Computed values

GaP, Si–vacancy complex (Si_{Ga}–V_{Ga}), charge -1, spin 1/2, about C1 symmetry, nucleus: P with 4 Ga at 2.36 to 2.40 Å, 3.84 Å from the atom with the most spin | DD-PBE0 on HSE06 geometries | atomic spin population (Voronoi partitioning): 0.044 electrons
solid Ti(C8H14NO2)2(NEt2)2 (C8H14NO2 has SMILES COCCN=C(C)C=C(C)[O-]), hypothetical molecular crystal, P21/c, primitive cell containing 4 f.u., structure prototype: the Zr analog | r2SCAN-D4//rev-vdW-DF2 (remark: the same calculation in rev-vdW-DF2 missed its lab check on differences between like compounds) | sublimation energy excluding zero-point and thermal contributions: 133.7 kJ/mol | enthalpy of sublimation at 298 K, estimated as the static sublimation energy minus 2RT: 128.8 kJ/mol | D4 vdW part of the vibrationless sublimation energy: 97.7 kJ/mol